DFT results

crystal	space group	functional	result
NaPbIF2	Cmcm	r2SCAN shifted to the HSE06 gap + SOC	index of refraction along a at a wavelength of 589 nm 2.19; refractive index n_b at 589 nm 2.04; RI at 589 nm (along c) 2.15
Tl2ZnGeCl6	R-3	r2SCAN+rVV10 shifted to the HSE06 gap	refractive index at 589 nm (E ⊥ c) 2.27; RI at 589 nm (along c) 2.24
Cu3O2Cl2	P-1	r2SCAN+rVV10 shifted to the HSE06 gap	589 nm refractive index for polarization 50° off the c-axis 2.19; 589 nm refractive index along an indicatrix axis inclined at 21° to b 2.53; RI at 589 nm (vibration direction 10° from a) 2.64
CaAuO2	C2/m	r2SCAN shifted to the HSE06 gap	589 nm refractive index for polarization 32° off the c-axis 2.30; RI at 589 nm (vibration direction 32° from a) 3.01; refractive index n_b at 589 nm 3.41
Ra2PoBr2	P-3m1	r2SCAN+rVV10 shifted to the HSE06 gap	refractive index at 589 nm (E ⊥ c) 2.21; RI at 589 nm (along c) 2.15
Rb3Bi2SbTe6	C2/m	r2SCAN+rVV10 shifted to the HSE06 gap	refractive index along c* at a wavelength of 589 nm 3.68; refractive index n_b at 589 nm 5.20; index of refraction along a at a wavelength of 589 nm 5.21
Ge2OBr2	C2/m	r2SCAN+rVV10 shifted to the HSE06 gap	RI at 589 nm (vibration direction 52° from a) 1.98; refractive index n_b at 589 nm 2.21; 589 nm refractive index for polarization 31° off the c-axis 2.61
K2TlAsBr6	R3	r2SCAN+rVV10 shifted to the HSE06 gap	refractive index at 589 nm (E ⊥ c) 2.50; RI at 589 nm (along c) 2.43
Rb2HPO3	Pnma	r2SCAN shifted to the HSE06 gap	index of refraction along a at a wavelength of 589 nm 1.57; refractive index n_b at 589 nm 1.56; RI at 589 nm (along c) 1.56
LiSb3O4I2	Amm2	r2SCAN shifted to the HSE06 gap + SOC	index of refraction along a at a wavelength of 589 nm 2.92; refractive index n_b at 589 nm 2.94; RI at 589 nm (along c) 2.70
C14H16O	P-1	r2SCAN+rVV10 shifted to the HSE06 gap	refractive index at 589 nm for light polarized almost perpendicular to the bc plane 1.58; 589 nm refractive index for polarization 3° off the c-axis 1.81; 589 nm refractive index along an indicatrix axis inclined at 7° to b 1.87
ordered LaI0.5Cl2.5	Pm	r2SCAN+rVV10 shifted to the HSE06 gap	RI at 589 nm (vibration direction 4° from a) 1.99; refractive index at 589 nm for light polarized nearly perpendicular to the ab plane 2.03; refractive index n_b at 589 nm 2.04
NaBa2AcSe4	P2/m	r2SCAN+rVV10 shifted to the HSE06 gap	RI at 589 nm (vibration direction 41° from a) 2.36; refractive index n_b at 589 nm 2.38; 589 nm refractive index for polarization 22° off the c-axis 2.42
Cu2CmO4	I41/a	r2SCAN shifted to the HSE06 gap	refractive index at 589 nm (E ⊥ c) 3.07; RI at 589 nm (along c) 4.21
Fr5PuO6	C2/m	r2SCAN+rVV10 shifted to the HSE06 gap	RI at 589 nm (vibration direction 3° from a) 2.04; refractive index n_b at 589 nm 2.05; refractive index at 589 nm for light polarized nearly perpendicular to the ab plane 2.08
La7Br12Cl	R-3	r2SCAN+rVV10 shifted to the HSE06 gap	refractive index at 589 nm (E ⊥ c) 1.46; RI at 589 nm (along c) 0.70